First-principles data

Q: What does r2SCAN50 give for SnBi2ZrO6 (R3) (under +4.5% shear between [0001] and [1-100])?
A: The theoretical smallest direct gap is 5.444 eV.

Task: estimate the evGW@r2SCAN result for W3MoO12 (I4mm) (at 9 GPa).
Answer: theoretical smallest direct gap 1.494 eV

Task: estimate the HSE06 result for Be2HgSSe2 (Cmc21).
Answer: theoretical smallest direct gap 2.940 eV

Task: estimate the MS0 result for Cs2SrTe2O8 (R-3m) (lattice parameters set to Cs2SrSe2O8 values).
Answer: theoretical smallest direct gap 3.388 eV

Task: estimate the r2SCAN+rVV10 result for C2H2N2O (Pnma).
Answer: theoretical smallest direct gap 4.262 eV

Q: What does HSE06 give for PbTiAs2O8 (C2/m) (+4.5% biaxial (010) strain at constant perpendicular cell length)?
A: The theoretical smallest direct gap is 4.226 eV, the energy relative to the unstrained cell is 19.16 meV/atom and the mean in-plane stress, positive in tension is 4.771 GPa.

Q: What does HISS give for C5H10N10O2 (P-1)?
A: The theoretical smallest direct gap is 5.154 eV and the hole mass (harmonic mean over directions) is 4.099 m_e.

Q: What does MS1 give for Ag4SiGeS6 (Cm) (under 4 GPa)?
A: The theoretical smallest direct gap is 1.609 eV.

Task: estimate the HSE12s result for Mn2RuC6As6 (P-31m) (remark: not the ground state).
Answer: theoretical smallest direct gap 1.129 eV and largest spin moment on one atom 4.426 μB

Q: What does HSE06 give for Zn4O3S (I-42m)?
A: The theoretical smallest direct gap is 2.305 eV.

Task: estimate the DD-PBE0 result for BaMg2GaO4F (I4/mcm).
Answer: theoretical smallest direct gap 6.132 eV

Task: estimate the GW (G0W0@PBEsol) result for B2PAs (R3m) (biaxial ε∥ = +1.2%, (10-10) plane).
Answer: theoretical smallest direct gap 3.522 eV